DFT results

Cs3Pb2CdCl9 (P-3m1)
functional: r²SCAN+rVV10
energy separation ΔE to the next valence band: 0.99 eV

Tl2AgAlF6 (Fm-3m)
functional: r2SCAN meta-GGA
energy separation ΔE to the next valence band: 0.00 eV